DFT results

According to harmonic transition-state theory on r2SCAN+rVV10//rev-vdW-DF2, the surface reaction Si2H6* → SiH3SiH2* + H* on the Si-terminated MnP-type RhSi(011) surface (axes b < a < c) (remark: the same calculation in rev-vdW-DF2 missed its lab check on barriers; an adsorbate has partly split; further bonds break past the saddle) has a log₁₀(k_−1/s⁻¹), reverse step, per site with θ = 1 for each reacting adsorbate, T = 300 °C of 3.3.
At the harmonic transition-state theory on RPBE//rev-vdW-DF2 level, the reaction MoHCp(CO)3* + O* → MoH(cyclo[CCHCHCHCH])(CO)3* + OH* on Mo(110) (remark: an adsorbate's ring lies on the surface, and has nearly left its metal; a much lower path may exist) shows a log₁₀(k_−1/s⁻¹), reverse step, per site with θ = 1 for each reacting adsorbate, T = 300 °C of -2.9.
According to harmonic transition-state theory on RPBE//rev-vdW-DF2, the reaction AlCl* → Al* + Cl* on Al/Rh-terminated RhAl(110) precovered with 8.9 O per nm² (1.01 nm² cell) (remark: the surface itself rearranges; the saddle has no imaginary mode on a rigid slab; the layer rearranges into a higher form than its reference, and a lower one may exist; may include a further rebuilding of the surface) has a log₁₀(k_−1/s⁻¹), reverse step, per site with θ = 1 for each reacting adsorbate, T = 300 °C of 2.4.
At the harmonic transition-state theory on optB88-vdW//rev-vdW-DF2 level, the reaction Co(cyclo[C(CHCH3)CHCHCHCH])* → Co* + cyclo[C(CHCH3)CHCHCHCH]* on Co/Si-terminated CoSi2(110) (remark: the same calculation in rev-vdW-DF2 missed its lab check on barriers) shows a log₁₀(k_−1/s⁻¹), reverse step, per site with θ = 1 for each reacting adsorbate, T = 300 °C of 5.2.
At the harmonic transition-state theory on r2SCAN+rVV10//rev-vdW-DF2 level, N2H4* + F* → NH2NH* + HF* over Ru(0001) at an F precoverage of 11.8 per nm² (1.02 nm² cell) (remark: the same calculation in rev-vdW-DF2 missed its lab check on clean surfaces' barriers; an adsorbed state may be short-lived) shows a log₁₀(k_−1/s⁻¹), reverse step, per site with θ = 1 for each reacting adsorbate, T = 300 °C of 2.1.
At the harmonic transition-state theory on r2SCAN+rVV10//rev-vdW-DF2 level, the transfer of one oxygen atom from HCHO* to the surface, leaving CH2*, on Ir(111) initially covered with 1.9 EtCp groups/nm² (1.61 nm² cell) (remark: the same calculation in rev-vdW-DF2 missed its lab check on clean surfaces' barriers; an adsorbed state may be short-lived) shows a log₁₀(k_−1/s⁻¹), reverse step, per site with θ = 1 for each reacting adsorbate, T = 300 °C of 2.5.
According to harmonic transition-state theory on RPBE//rev-vdW-DF2, the reaction SiH2I2* → SiH2I* + I* on Co/Si-terminated CoSi(100) precovered with 1.9 (Cp) per nm² (1.56 nm² cell) (remark: the barrier may be too high, as the path starts above the reactants' lowest state) has a log₁₀(k_−1/s⁻¹), reverse step, per site with θ = 1 for each reacting adsorbate, T = 300 °C of 3.3 and a base-10 logarithm of the reaction probability per incident gas molecule at 300 °C, if not blocked by the layer of -1.1.
According to harmonic transition-state theory on RPBE//rev-vdW-DF2, the elementary step SiH2Cl2* → SiH2Cl* + Cl* on tetragonal WSi2(112) (Si termination) with CH3 pre-adsorbed at 4.8 per nm² (1.24 nm² cell) (remark: the surface itself rearranges; the layer rearranges into a higher form than its reference, and a lower one may exist; the barrier may be too high, as the path starts above the reactants' lowest state) has a log₁₀(k_−1/s⁻¹), reverse step, per site with θ = 1 for each reacting adsorbate, T = 300 °C of 5.6.